CoAgCu [P3m1, trigonal] by DFT (PBE) -> magnetization M 0.00 Bohr magnetons per atom
WReSe4 [P-6m2, hexagonal] by DFT (PBEsol) -> magnetization M 0.00 Bohr magnetons per atom
KTiPBr [R3m, rhombohedral] by DFT (PBE) -> magnetization M 0.25 Bohr magnetons per atom
Mn3Ni9Ga4 [P4/mmm, tetragonal], (001) in-plane biaxial strain of +0.8% by DFT (PBE) -> magnetization M 0.85 Bohr magnetons per atom
FeCoB [Pbcm] by revPBE -> magnetization M 1.06 Bohr magnetons per atom
Ca3NiTiO6 [R-3c] by r2SCAN meta-GGA -> magnetization M 0.18 Bohr magnetons per atom
Co6PtNi [P-6m2, hexagonal], +1% axial strain in the [11-20] direction by WC -> magnetization M 1.36 Bohr magnetons per atom
LaAs2FeO6 [R3, rhombohedral], same cell size and shape as LaSb2FeO6 by DFT (PBEsol) -> magnetization M 0.50 Bohr magnetons per atom